Computed values

Zr2RuPdBi2 [I-42d] was studied in r2SCAN, where its square of the largest thickness-shear coupling factor k equals 4.0 %, its maximum effective transverse piezoelectric coefficient e_31,f equals 0.96 C m⁻² and its maximum energy harvesting figure of merit equals 3.6 GPa. Mg₂ZnTe₃ [Cc, #9] was studied in r2SCAN+rVV10 and r2SCAN, where its square of the largest thickness-shear coupling factor k equals 0.5 %, its maximum effective transverse piezoelectric coefficient e_31,f equals 0.10 C m⁻² and its maximum energy harvesting figure of merit equals 0.1 GPa. ZnBe₂Se₃ [Cc, #9] was studied in r2SCAN, where its square of the largest thickness-shear coupling factor k equals 0.5 %, its maximum effective transverse piezoelectric coefficient e_31,f equals 0.15 C m⁻² and its maximum energy harvesting figure of merit equals 0.3 GPa. Within r2SCAN+rVV10 and r2SCAN, BaGeSe2 [Pmc21] is found to have a square of the largest thickness-shear coupling factor k of 1.1 %, a maximum effective transverse piezoelectric coefficient e_31,f of 0.25 C m⁻² and a maximum energy harvesting figure of merit of 0.25 GPa. Nd2Be2SiO7 [P-421m] was studied in r2SCAN, where its square of the largest thickness-shear coupling factor k equals 2.0 %, its maximum effective transverse piezoelectric coefficient e_31,f equals 0.45 C m⁻² and its maximum energy harvesting figure of merit equals 2.3 GPa. Within r2SCAN+rVV10 and r2SCAN, BaAu2SnSeS3 [P1] is found to have a square of the largest thickness-shear coupling factor k of 1.6 %, a maximum effective transverse piezoelectric coefficient e_31,f of 0.28 C m⁻² and a maximum energy harvesting figure of merit of 0.66 GPa. YBO₂Te [Cmc2₁, #36] was studied in r2SCAN, where its square of the largest thickness-shear coupling factor k equals 0.0 %, its maximum effective transverse piezoelectric coefficient e_31,f equals 0.05 C m⁻² and its maximum energy harvesting figure of merit equals 0.05 GPa. Within r2SCAN, KZn2(BO3)Cl2 [R32] is found to have a square of the largest thickness-shear coupling factor k of 1.5 %, a maximum effective transverse piezoelectric coefficient e_31,f of 0.18 C m⁻² and a maximum energy harvesting figure of merit of 0.83 GPa. Within r2SCAN, Al₉Si₂O₁₆(BO₃) [Cm, #8] is found to have a square of the largest thickness-shear coupling factor k of 4.2 %, a maximum effective transverse piezoelectric coefficient e_31,f of 0.71 C m⁻² and a maximum energy harvesting figure of merit of 7.6 GPa. Within r2SCAN+rVV10 and r2SCAN, WOBr4 [I4] is found to have a square of the largest thickness-shear coupling factor k of 7.1 %, a maximum effective transverse piezoelectric coefficient e_31,f of 0.31 C m⁻² and a maximum energy harvesting figure of merit of 1.1 GPa. MnInAlS₄ [I4̄, #82] was studied in r2SCAN and HSE06, where its square of the largest thickness-shear coupling factor k equals 2.3 %, its maximum effective transverse piezoelectric coefficient e_31,f equals 0.29 C m⁻² and its maximum energy harvesting figure of merit equals 1.1 GPa. Within r2SCAN, TiTa(PO₄)₃ [R3c, #161] is found to have a square of the largest thickness-shear coupling factor k of 0.1 %, a maximum effective transverse piezoelectric coefficient e_31,f of 0.06 C m⁻² and a maximum energy harvesting figure of merit of 0.03 GPa. Within r2SCAN, Mg2ZnS3 [Cc] is found to have a square of the largest thickness-shear coupling factor k of 3.0 %, a maximum effective transverse piezoelectric coefficient e_31,f of 0.27 C m⁻² and a maximum energy harvesting figure of merit of 1.2 GPa. MnInGaF₆ [P312, #149] was studied in r2SCAN+U and HSE06, where its square of the largest thickness-shear coupling factor k equals 9.0 %, its maximum effective transverse piezoelectric coefficient e_31,f equals 0.54 C m⁻² and its maximum energy harvesting figure of merit equals 3.3 GPa. Within r2SCAN+rVV10 and r2SCAN, Ba5OSe4 [I4] is found to have a square of the largest thickness-shear coupling factor k of 0.4 %, a maximum effective transverse piezoelectric coefficient e_31,f of 0.13 C m⁻² and a maximum energy harvesting figure of merit of 0.13 GPa. Within r2SCAN, Mg₂HgCdS₄ [I4̄2m, #121] is found to have a square of the largest thickness-shear coupling factor k of 5.4 %, a maximum effective transverse piezoelectric coefficient e_31,f of 0.39 C m⁻² and a maximum energy harvesting figure of merit of 1.8 GPa. NiSc₂SnO₆ [R3, #146] was studied in r2SCAN+U and HSE06, where its square of the largest thickness-shear coupling factor k equals 1.1 %, its maximum effective transverse piezoelectric coefficient e_31,f equals 0.51 C m⁻² and its maximum energy harvesting figure of merit equals 2.2 GPa. MnPtHfO6 [P42nm] was studied in r2SCAN+U and HSE06, where its square of the largest thickness-shear coupling factor k equals 0.5 %, its maximum effective transverse piezoelectric coefficient e_31,f equals 0.40 C m⁻² and its maximum energy harvesting figure of merit equals 1.1 GPa. In₄Sn₃O₁₂ [P1, #1] was studied in r2SCAN, where its square of the largest thickness-shear coupling factor k equals 5.0 %, its maximum effective transverse piezoelectric coefficient e_31,f equals 0.93 C m⁻² and its maximum energy harvesting figure of merit equals 4.9 GPa. Within r2SCAN, AgInGeS₄ [I4̄, #82] is found to have a square of the largest thickness-shear coupling factor k of 2.9 %, a maximum effective transverse piezoelectric coefficient e_31,f of 0.25 C m⁻² and a maximum energy harvesting figure of merit of 0.81 GPa. Within r2SCAN+U and HSE06, cubic Ni₃B₇O₁₃I boracite is found to have a square of the largest thickness-shear coupling factor k of 30.9 %, a maximum effective transverse piezoelectric coefficient e_31,f of 3.47 C m⁻² and a maximum energy harvesting figure of merit of 48.3 GPa. Within r2SCAN, Sr2MgGe2O7 [P-421m] is found to have a square of the largest thickness-shear coupling factor k of 0.7 %, a maximum effective transverse piezoelectric coefficient e_31,f of 0.16 C m⁻² and a maximum energy harvesting figure of merit of 0.3 GPa. Within r2SCAN, BaSrMo2O8 [I-4m2] is found to have a square of the largest thickness-shear coupling factor k of 0.3 %, a maximum effective transverse piezoelectric coefficient e_31,f of 0.09 C m⁻² and a maximum energy harvesting figure of merit of 0.13 GPa. SnGe3Se4 [Pm] was studied in r2SCAN+rVV10 and r2SCAN, where its square of the largest thickness-shear coupling factor k equals 1.6 %, its maximum effective transverse piezoelectric coefficient e_31,f equals 0.23 C m⁻² and its maximum energy harvesting figure of merit equals 0.28 GPa.